We ran transition-state theory on optB88-vdW//r²SCAN+rVV10 on the reaction O-H* + Hf(NEtMe)4 → O-Hf(NEtMe)3* + HNEtMe (Hf(NEtMe)4 = tetrakis(ethylmethylamido)hafnium) on Cu2O(100) with 5.6 bridging OH/nm² (model of native copper oxide) (1.43 nm² cell, gas at 10 Pa) (remark: r2SCAN+rVV10 missed its lab check on sticking probabilities; an upper limit; no saddle was found) and found that its lg(r_net / s⁻¹) per site, competing pathways excluded, T = 150 °C is 4.1, its lg(r_net / s⁻¹) per site, competing pathways excluded, T = 250 °C is 4.1, its lg(r_net / s⁻¹) per site, competing pathways excluded, T = 350 °C is 4.0 and its lg(r_net / s⁻¹) per site, competing pathways excluded, T = 450 °C is 4.0.
We ran transition-state theory on r²SCAN+rVV10 on the reaction MoCl5 → MoCl4* + Cl* at a full inhibitor layer of ethanol (bound by EtOH + OH* → C2H5O* + H2O; 5.4 per nm²), less one molecule per cell, on amorphous Al2O3 with 7.2×10¹⁴ OH/cm² (1.11 nm² cell, gas at 10 Pa) (remark: not checked against measurements; a surface atom is drawn up, over an unknown barrier; from a constrained structure, not a true saddle; one patch of a glass that a learned potential made; the product can fall back, so it assumes a further step that takes 1 s; the slab has a lower form; the true top may be higher; with estimated vibrations) and found that its lg(r_net / s⁻¹) per site, competing pathways excluded, T = 250 °C is -15.5, its lg(r_net / s⁻¹) per site, competing pathways excluded, T = 400 °C is -15.1 and its lg(r_net / s⁻¹) per site, competing pathways excluded, T = 550 °C is -14.9.
We ran transition-state theory on r²SCAN+rVV10 on the reaction [CH2O3S]H* + RuO4 → [CH2O3S]ORuO2(OH)* at a full inhibitor layer of methanesulfonic acid (bound by MeSO3H + OH* → CH3SO3* + H2O; 0.7 per nm²) on methylated a-SiO2 (SiOCH model) with 2.8 Si-CH3 and 1.4 OH per nm² (1.45 nm² cell, gas at 10 Pa) (remark: not checked against measurements; an unconfirmed saddle; one patch of a glass that a learned potential made; the slab may have a lower form; with estimated vibrations) and found that its lg(r_net / s⁻¹) per site, competing pathways excluded, T = 150 °C is -12.7, its lg(r_net / s⁻¹) per site, competing pathways excluded, T = 250 °C is -10.2 and its lg(r_net / s⁻¹) per site, competing pathways excluded, T = 350 °C is -8.5.
When the reaction NH2* + APTES → C9H22NO3Si* + NH3 (APTES = (3-aminopropyl)triethoxysilane) on a-Si3N4 with an areal density of 4.3 per nm² for NH2 and 4.3 per nm² for NH (1.16 nm² cell, gas at 10 Pa) is calculated with transition-state theory on ωB97M-V//r²SCAN+rVV10 (remark: r2SCAN+rVV10 missed its lab check on sticking probabilities; crowded by its periodic images; its edge-sharing tetrahedra may be unusually reactive; one patch of a glass that a learned potential made; the slab has a lower form; with estimated vibrations), the lg(r_net / s⁻¹) per site, competing pathways excluded, T = 150 °C is -7.7, the lg(r_net / s⁻¹) per site, competing pathways excluded, T = 250 °C is -6.8, the lg(r_net / s⁻¹) per site, competing pathways excluded, T = 350 °C is -6.1 and the lg(r_net / s⁻¹) per site, competing pathways excluded, T = 450 °C is -5.6.
When the reaction [S]* + AlCl3 → Cl* + [S]AlCl2* at a full inhibitor layer of butanethiol (bound by BuSH → C4H9* + S* + ½ H2; 2.7 per nm²) on bare W(110) (1.48 nm² cell, gas at 10 Pa) is calculated with transition-state theory on optB88-vdW//r²SCAN+rVV10 (remark: not checked against measurements; an unconfirmed saddle; the product can fall back, so it assumes a further step that takes 1 s; with estimated vibrations), the lg(r_net / s⁻¹) per site, competing pathways excluded, T = 150 °C is -11.1, the lg(r_net / s⁻¹) per site, competing pathways excluded, T = 250 °C is -9.0 and the lg(r_net / s⁻¹) per site, competing pathways excluded, T = 350 °C is -7.5.
We ran transition-state theory on rev-vdW-DF2//r²SCAN+rVV10 on the reaction Ru(dmbd)(CO)3 → Ru(dmbd)(CO)2* + CO* (Ru(dmbd)(CO)3 = tricarbonyl(2,3-dimethylbutadiene)ruthenium) at a full inhibitor layer of pyridine (bound by pyridine → C5H4N* + ½ H2; 4.7 per nm²) on clean Cu(111) surface (1.48 nm² cell, gas at 10 Pa) (remark: not checked against measurements; from a constrained structure, not a true saddle; the final products' energy is unknown; with estimated vibrations) and found that its lg(r_net / s⁻¹) per site, competing pathways excluded, T = 150 °C is -41.4, its lg(r_net / s⁻¹) per site, competing pathways excluded, T = 250 °C is -34.2 and its lg(r_net / s⁻¹) per site, competing pathways excluded, T = 350 °C is -29.2.
We ran transition-state theory on rev-vdW-DF2//r²SCAN+rVV10 on the reaction O-H* + HfCp2Me2 → O-Hf(C5H5)2Me* + CH4 (HfCp2Me2 = bis(cyclopentadienyl)dimethylhafnium) at a full inhibitor layer of trimethoxy(propyl)silane (bound by Si(nPr)(OMe)3 + H* → SiC5H13O2* + CH4O; 2.5 per nm²) on amorphous HfO2 with 6.7 OH per nm² (1.19 nm² cell, gas at 10 Pa) (remark: not checked against measurements; from a constrained structure, not a true saddle; one patch of a glass that a learned potential made; the final products' energy is unknown; with estimated vibrations) and found that its lg(r_net / s⁻¹) per site, competing pathways excluded, T = 150 °C is -42.8, its lg(r_net / s⁻¹) per site, competing pathways excluded, T = 250 °C is -35.1 and its lg(r_net / s⁻¹) per site, competing pathways excluded, T = 350 °C is -29.9.
We ran transition-state theory on optB88-vdW//r²SCAN+rVV10 on the reaction CHO2* → CHO* + O* at a full inhibitor layer of HCOOH (bound by HCOOH → CHO2* + ½ H2; 7.6 per nm²) on clean Ru(0001) surface (1.57 nm² cell) (remark: r2SCAN+rVV10 missed its lab check on layers' densities and losses; a higher saddle may lie on the way; the product can fall back, so it assumes a further step that takes 1 s; the products may lie far above their lowest places; with estimated vibrations) and found that its lg(r_net / s⁻¹) per site, competing pathways excluded, T = 150 °C is -21.9, its lg(r_net / s⁻¹) per site, competing pathways excluded, T = 250 °C is -17.8, its lg(r_net / s⁻¹) per site, competing pathways excluded, T = 350 °C is -15.0 and its lg(r_net / s⁻¹) per site, competing pathways excluded, T = 450 °C is -12.9.